DFT results

According to ωB97X-D3(BJ), the TiHBr₃ + SiH₄ → TiH₂Br₂ + SiH₃Br TS (ligand exchange, gas phase) (singlet path) has a bond-forming Si···Br distance of 2.52 Å and a Si–Br Mayer bond order (forming bond) of 0.59.
According to ωB97X-D3(BJ), the product complex of the gas-phase reaction MoO2Br2 + Si(OH)3(Si(OH)3) → MoO2(Si(OH)3)Br + SiBr(OH)3 (singlet; second reactant: a molecular model of an oxygen vacancy, which is an Si-Si bond; surface modeled: silica) has a Si–Br distance (bond formed in the reaction) of 2.18 Å and a Mayer bond order of the Si–Br bond formed in the reaction of 1.24.
At the ωB97X-D3(BJ) level, the SiBr₂(CH₃)₂ + Al(CH₃)₃ → SiBr(CH₃)₃ + Al(CH₃)₂Br TS (ligand exchange, gas phase) (singlet path) shows a distance between the Si and Br atoms of the bond being broken of 2.52 Å, a breaking-bond Si-Br MBO of 0.61, a distance between the Al and C atoms of the bond being broken of 2.15 Å, a breaking-bond Al-C MBO of 0.48, a bond-forming Si···C distance of 2.13 Å and a Si–C Mayer bond order (forming bond) of 0.71.
At the ωB97X-D3(BJ) level, the TaBr₅ + SiH₂I₂ → TaBr₄I + SiH₂BrI TS (ligand exchange, gas phase) (singlet path) shows a bond-forming Si···Br distance of 2.46 Å and a Si–Br Mayer bond order (forming bond) of 0.72.